gaseous ZrCl3(O2CH)⁺, doublet, cation of: trichloro(formato)zirconium; ωB97X-D3(BJ); charge on the Zr atom from Hirshfeld population analysis (HPA): 0.85 e; minimum Hirshfeld charge on a single Cl atom: -0.04 e; most positive Cl net atomic charge by Hirshfeld partitioning: 0.09 e; Hirshfeld charge on the formato ligand: 0.00 e; Zr Hirshfeld spin population: 0.00; lowest integrated spin density on a single Cl atom (Hirshfeld partitioning): 0.00
gaseous Zr(NMe2)(OH)2⁺, singlet, cation of: (dimethylamido)dihydroxozirconium; ωB97X-D3(BJ); charge on the Zr atom from Hirshfeld population analysis (HPA): 1.16 e; Hirshfeld group charge q(NMe₂): 0.10 e; Hirshfeld group charge of each hydroxido ligand: -0.13 e
gaseous ZrF2(NH2)⁻, singlet, anion of: amidodifluorozirconium; ωB97X-D3(BJ); charge on the Zr atom from Hirshfeld population analysis (HPA): 0.00 e; partial charge per F atom (Hirshfeld): -0.35 e; Hirshfeld charge on the NH2 ligand: -0.30 e
gaseous ZrF4(OH2)⁺, doublet, in loosely held pieces, cation of: aquatetrafluorozirconium; ωB97X-D3(BJ) (remark: DFT may falsely share the charge between the ion's pieces); charge on the Zr atom from Hirshfeld population analysis (HPA): 1.19 e; minimum Hirshfeld charge on a single F atom: -0.21 e; most positive F net atomic charge by Hirshfeld partitioning: -0.14 e; Zr Hirshfeld spin population: 0.00; Hirshfeld spin population per F atom: 0.00